Formula, System, Method, Remark, Result
gaseous MgEt(NH2), name: amido(ethyl)magnesium, PBE0-D3(BJ)//ωB97X-D3(BJ), not checked against measurements, vertical IP 8.23 eV; IE_ad 7.94 eV; adiabatic electron affinity EA_ad 0.25 eV; vertical detachment energy of the anion 0.71 eV
gaseous SnF, name: tin monofluoride, CCSD(T)//ωB97X-D3(BJ), not checked against measurements, vertical IP 7.30 eV; IE_ad 7.24 eV; electron affinity (vertical) 1.05 eV; adiabatic electron affinity EA_ad 1.12 eV; vertical detachment energy of the anion 1.18 eV
gaseous SFBr, name: bromofluorosulfur, PBE0-D3(BJ)//ωB97X-D3(BJ), not checked against measurements, vertical IP 9.51 eV; electron affinity (vertical) 0.38 eV; adiabatic electron affinity EA_ad 1.99 eV; vertical detachment energy of the anion 3.46 eV
gaseous GeMe(OMe)2, name: dimethoxo(methyl)germanium, ωB97M-V//ωB97X-D3(BJ), not checked against measurements, vertical IP 7.86 eV; IE_ad 6.58 eV; electron affinity (vertical) 1.19 eV; adiabatic electron affinity EA_ad 2.04 eV; vertical detachment energy of the anion 2.65 eV